r2SCAN run on oxygen-vacancy–sulfur complex near the interface of an amorphous HfO2 film on amorphous InGaZnO4, at a depth of 0.8 Å in amorphous InGaZnO4 from interface 1 (remark: one site in one model; a nearby site is lower; a lower state of another sort isn't counted; includes a wider rearrangement of the stack; a lower structure may be missing; the passivant doesn't stay bonded at the defect; an unsure charge correction; not checked against measurements) finished: binding energy (positive if bound) relative to a free S atom (Fermi level at the VBM of amorphous InGaZnO4) = 7.07 eV
HSE06 run on a Si dangling bond (backed by two N and one O) with added S near the interface of SiO2 on Si3N4, 0.7 Å into the amorphous Si3N4 from interface 2 (remark: one site in one model; its depth differs with its charge; the site was built around H, so may be tight; a lower structure may be missing; not checked against measurements) finished: binding energy (positive if bound) relative to a free S atom (Fermi level at the VBM of amorphous Si3N4) = 1.09 eV